First-principles data

At the r²SCAN level, a pair made of a substitutional barium impurity at the hafnium site and hydrogen at an interstitial site in monoclinic hafnium(IV) oxide (P2_1/c, no. 14) (charge -3, on the O site with 3 Hf at 2.04 to 2.14 Å, atom: Ba with 7 O at 2.37 to 2.70 Å and 1 H at 2.57 Å, part of the defect) shows a ground-state q_Bader(Ba) of 1.54 e.